Simulation summary

With r²SCAN, we obtain for Ca2LaAg2Sn2 in R-3m an ε′(633 nm) of 6.9 and an Im(ε) at 633 nm of 16. Calculations on Yb2PtGe6 in Amm2 with r²SCAN yield an ε′(633 nm) of -4.6 and an Im(ε) at 633 nm of 18. With r²SCAN+rVV10, we obtain for Ta3CSe3 in R-3 an ε′(633 nm) of 8.3 and an Im(ε) at 633 nm of 12. With r²SCAN, we obtain for Mo3P in I-42m an ε′(633 nm) of -1.6 and an Im(ε) at 633 nm of 33. With r²SCAN, we obtain for YZr5 in Cm an ε′(633 nm) of -3.3 and an Im(ε) at 633 nm of 29. With r²SCAN, we obtain for ZrNb4Ru5 in P4/mmm an ε′(633 nm) of 13 and an Im(ε) at 633 nm of 23. Calculations on ScRhAuZn in F-43m with r²SCAN yield an ε′(633 nm) of -3.8 and an Im(ε) at 633 nm of 8.6. With r²SCAN, we obtain for Pt2TiSn in Cmcm an ε′(633 nm) of 4.8 and an Im(ε) at 633 nm of 24. With r²SCAN, we obtain for MgHfPt6 in P4/mmm an ε′(633 nm) of 12 and an Im(ε) at 633 nm of 27. Calculations on La2AuAs in Cmcm with r²SCAN+rVV10 yield an ε′(633 nm) of 4.3 and an Im(ε) at 633 nm of 7.3. With r²SCAN, we obtain for Sr3Ca in Pm-3m an ε′(633 nm) of -8.7 and an Im(ε) at 633 nm of 4.8. Calculations on Mg5Ag3 in I4/mmm with r²SCAN yield an ε′(633 nm) of -28 and an Im(ε) at 633 nm of 27. Calculations on RhCuGe in P4/nmm with r²SCAN yield an ε′(633 nm) of 5.7 and an Im(ε) at 633 nm of 28. With r²SCAN, we obtain for ScIrPdAl in F-43m an ε′(633 nm) of -2.7 and an Im(ε) at 633 nm of 9.3. Calculations on Cu3SiSe4 in I-42m with r²SCAN yield an ε′(633 nm) of 5.2 and an Im(ε) at 633 nm of 0.52. Calculations on BaMg3Pb2 in C2/m with r²SCAN yield an ε′(633 nm) of 4.2 and an Im(ε) at 633 nm of 27. Calculations on Sr2IrGa3 in P63/mmc with r²SCAN yield an ε′(633 nm) of 4.3 and an Im(ε) at 633 nm of 17. With r²SCAN, we obtain for NbNiRhPt in I-4m2 an ε′(633 nm) of 16 and an Im(ε) at 633 nm of 30. Calculations on HfNiRuGa in F-43m with r²SCAN yield an ε′(633 nm) of 7.5 and an Im(ε) at 633 nm of 17. With r²SCAN, we obtain for SrPd2Au4 in I4/mmm an ε′(633 nm) of -5.1 and an Im(ε) at 633 nm of 19. With r²SCAN, we obtain for W3Al8 in C2/m an ε′(633 nm) of 24 and an Im(ε) at 633 nm of 16. Calculations on Mo2Rh3Pt3 in Pm with r²SCAN yield an ε′(633 nm) of 9.0 and an Im(ε) at 633 nm of 45. Calculations on PdPtGa in Pnma with r²SCAN yield an ε′(633 nm) of -5.5 and an Im(ε) at 633 nm of 23. Calculations on Ca8PtAg2 in C2/m with r²SCAN yield an ε′(633 nm) of -8.6 and an Im(ε) at 633 nm of 7.8. With r²SCAN, we obtain for SrCa5Zn6 in Cmmm an ε′(633 nm) of -1.5 and an Im(ε) at 633 nm of 10. With r²SCAN, we obtain for Ba3CaMg8 in R3m an ε′(633 nm) of -12 and an Im(ε) at 633 nm of 8.0. Calculations on NbCoRhIn in F-43m with r²SCAN yield an ε′(633 nm) of 23 and an Im(ε) at 633 nm of 31. Calculations on Ni5CuAl6 in Cmmm with r²SCAN yield an ε′(633 nm) of 3.7 and an Im(ε) at 633 nm of 6.9. With r²SCAN, we obtain for BaSrGa2Si2 in P6_3/mmc an ε′(633 nm) of 10 and an Im(ε) at 633 nm of 8.4. With r²SCAN, we obtain for Rh2Ir7Pt in P-1 an ε′(633 nm) of -26 and an Im(ε) at 633 nm of 36. Calculations on Ca2MgGa7 in P-4m2 with r²SCAN yield an ε′(633 nm) of 7.7 and an Im(ε) at 633 nm of 34. With r²SCAN, we obtain for ScCoAs2 in P4/nmm an ε′(633 nm) of -7.2 and an Im(ε) at 633 nm of 17.